Task: estimate the DD-RSH-CAM result for K on Y's site in YAl3N4 [Cm] (an ordered alloy) (remark: this charge state isn't settled).
Answer: shortest K–N bond length, q = +4 2.57 Å, K displacement from the ideal lattice site, charge state +4 1.77 Å, shortest K–N bond length, q = +1 2.30 Å, K displacement from the ideal lattice site, charge state +1 0.29 Å, shortest K–N bond length, q = 0 2.28 Å and K displacement from the ideal lattice site, charge state 0 0.25 Å